Simulation summary

transition-state theory on optB88-vdW//r2SCAN+rVV10 gives MoO2Cl2 adsorbed on a full inhibitor layer of bis(dimethylamino)dimethylsilane (bound by SiMe2(NMe2)2 → SiC4H12N* + C2H6N*; 1.3 per nm²) on clean distorted cubic-phase TaN(100) (1.54 nm² of surface per supercell) (remark: not checked against measurements; its electronic state is in doubt; the ideal slab's distortion is peculiar to this cell; with estimated vibrations) a Arrhenius activation energy of molecular desorption (400 °C) of 4.73 eV, a log10 of the rate constant of molecular desorption in s⁻¹ (250 °C) of -25.9, a log10 of the rate constant of molecular desorption in s⁻¹ (400 °C) of -15.7 and a log10 of the rate constant of molecular desorption in s⁻¹ (550 °C) of -9.2.

transition-state theory on HSE06-D3(BJ)//r2SCAN+rVV10 predicts that the reaction HfCl4 → HfCl3* + Cl* at a full inhibitor layer of aniline (bound by aniline + OH* → C6H6N* + H2O; 4.9 per nm²), less one molecule per cell, on wurtzite ZnO(0001) surface hydroxylated with 5.6 OH/nm² at bridging sites (cell footprint 1.44 nm², gas pressure set to 10 Pa) (remark: not checked against measurements; from a constrained structure, not a true saddle; the polar slab has an unscreened field; the top may be a constrained point on the way into the layer; with estimated vibrations) has a Arrhenius activation energy of the reaction from the adsorbed state (250 °C) of 1.01 eV, a log10 of the rate constant of the reaction from the adsorbed state in s⁻¹ (250 °C) of 1.9 and a log10 of the reaction probability per collision (250 °C) of -8.8.